Simulation summary

CdHgCs2F6 in Fm-3m, no. 225 was studied in r2SCAN, at 300 K with vibrations, where its mean atomic volume at room temperature (r²SCAN, lattice vibrations included) equals 18.87 Å³ per atom. Within r2SCAN+rVV10, Li2GeSe3 in Imm2, no. 44 is found to have a volume of 23.2 Å³ per atom. AlHSe in P4_2/mmc, no. 131 was studied in DFT-r2SCAN, where its ε_∞ (r2SCAN) equals 6.43. Within r2SCAN, with independent particles, Ir3GeTe in P4/nmm, no. 129 is found to have an extinction coefficient k of the film at 193 nm of 1.90, a n (film, λ = 193 nm) of 1.74 and a film thickness required to reach an optical density of 3 at 193 nm of 56 nm. LiBaF3 in Pm-3m was studied in DFT-r2SCAN, where its volume equals 12.6 Å³ per atom. Within r2SCAN+rVV10, InAlSb2 in I-42d (temperature: 300) is found to have a largest principal value of the r2SCAN BTE lattice thermal conductivity tensor at room temperature of 15.07 W/m-K, a κ_L (avg., isotopically pure, 300 K, r2SCAN-BTE) of 14.67 W/m-K, a four-phonon scattering fraction for heat-carrying modes at room temperature from the Boltzmann transport equation with r2SCAN of 14.4 %, a cutoff MFP giving half of the total lattice thermal conductivity at room temperature by the BTE with the r2SCAN meta-GGA of 615.3 nm, a κ_L along a at room temperature (BTE, r2SCAN) of 15.07 W/m-K and a lattice contribution to the thermal conductivity along b at room temperature (Boltzmann transport, r2SCAN meta-GGA) of 15.07 W/m-K. CdIn4P4Se in R3m was studied in r2SCAN+rVV10, where its calculated density equals 4.94 g/cm^3, its energy relative to competing phases equals 11 meV atom⁻¹ and its cohesive energy E_c equals 3.30 eV atom⁻¹. The (0001) surface of Y3Mg3N5 in P63/mmc was studied in DFT-r2SCAN, where its surface energy per unit area equals 2.03 J/m^2. Within DFT-r2SCAN, Cu3Li in Pm-3m, no. 221 is found to have a ΔH_f of 0.00 eV atom⁻¹. Within HSEsol, Rb2Sn4TeCl8 in P-1 is found to have a volume of 34.5 Å³ per atom. Within DFT-r2SCAN, MnFeRu2Ga2 in P-3m1 (remark: the magnetic order is undecided) is found to have a largest atomic magnetic moment of 3.52 Bohr magnetons, a magnetization of 0.00 T, an absolute value of the spin polarization at E_F of 0.00 % and an energy gain of the FM state over the most stable alternative spin configuration of -79 meV per magnetic atom. Within G₀W₀@r2SCAN, NbRbTe2 in P6_3/mmc, no. 194 is found to have an onset of fast impact ionization (II) by conduction electrons in one-shot GW of 2.2 eV, a calculated G0W0 quasiparticle gap used in the ionisation rate calculation of 0.99 eV, a fast impact ionisation onset E_onset for holes (G₀W₀) of 3.3 eV and a one-shot GW lifetime of electrons 15 eV above the bottom of the conduction band of 0.45 fs. Within r2SCAN, Reuss's bound at 300 K, VZrCr2O6 in R3, no. 146 is found to have a bulk modulus (Reuss bound) at room temperature calculated with r²SCAN of 200.7 GPa. Within DFT-r2SCAN, Ti2ScN3 in Immm, no. 71 is found to have a calculated density of 5.05 g/cm^3, an energy relative to competing phases of 18 meV atom⁻¹, a cohesive energy E_c of 6.63 eV atom⁻¹ and a density of states at the Fermi level of 0.34 per eV per atom. the GaAcO3 (12-32) surface in R-3c, no. 167 was studied in DFT-r2SCAN, where its surface energy per unit area equals 1.30 J/m^2. Within DFT-PBEsol, the Hf6AlN4 (01-18) surface in R-3m, no. 166 is found to have an E_vac − E_F of 3.36 eV. Hf5ScC6 in P4/mmm, no. 123 was studied in linear response in r2SCAN, where its electron-phonon coupling strength equals 0.21. Within strained cells' levels (r2SCAN, without spin-orbit coupling), InTlSe2 in R3m, no. 160 (temperature: 300, bands: hse06, carriers: electrons, doping: 19) is found to have an electron deformation potential of 0.9 eV. Within Boltzmann equation in r2SCAN+U, WLiOF4 in P4/n, no. 85 (temperature: 300) is found to have a mean relative phonon linewidth at room temperature (r2SCAN+U) of 4.5 % and an off-diagonal share of the phonon thermal conductivity at room temperature in an r2SCAN+U BTE calculation of 14.84 %. Within DFT-HSE06, UBiBaKO7 in Imma, no. 74 is found to have a calculated lowest direct bandgap of 2.77 eV and a calculated density of 6.71 g/cm^3. Tl2Ca2O5 in Cmc21 (temperature: 300) was studied in Boltzmann equation in PET-MAD, on a structure that the potential relaxed and DFT didn't, where its average lattice thermal conductivity at room temperature from the Boltzmann transport equation with a machine-learned potential equals 3.02 W/m-K, its κ_ph at room temperature along the most thermally conductive direction, from the BTE using a machine learning potential (MLP) equals 4.46 W/m-K, its smallest principal value of the MLIP-based BTE lattice thermal conductivity tensor at room temperature equals 2.01 W/m-K, its MLIP-based Boltzmann-transport lattice thermal conductivity anisotropy (highest/lowest direction) at room temperature equals 2.21, its mean phonon thermal conductivity κ_ph at room temperature for isotopically pure material (Boltzmann transport, machine-learned force field) equals 3.03 W/m-K and its average phonon linewidth-to-frequency ratio at room temperature from the Boltzmann transport equation with a machine-learned interatomic potential equals 3.83 %. Within DFT-r2SCAN, Ni2MnGdSb2 in I-42d, no. 122 is found to have a ΔH_f of -0.56 eV atom⁻¹. half-Heusler MgAuSn in F-43m was studied in DFT-r2SCAN, where its polarization-dependent reflectance difference (633 nm) equals 0 points, its mean interband contribution to Im ε between 800 and 2500 nm equals 13.4, its mean absorption cross section per unit volume of a small sphere in water at wavelengths from 700 to 1350 nm equals 4.5 μm² per μm³ and its mean absorption cross section per unit volume of a small sphere in water at wavelengths from 400 to 700 nm equals 21.4 μm² per μm³. Sc2GeSi in Amm2, no. 38 was studied in r2SCAN+rVV10, where its shear modulus equals 73 GPa and its elastic modulus (E) equals 177 GPa.